DFT results

| Crystal | Space group | System | Theory | E_f [eV] |
|---|---|---|---|---|
| Ti4TaGe3 | I4/mcm | neutral Ge vacancy (next to 2 Ta and 8 Ti), 32-atom cell, from the pure elements | r²SCAN | 3.9 |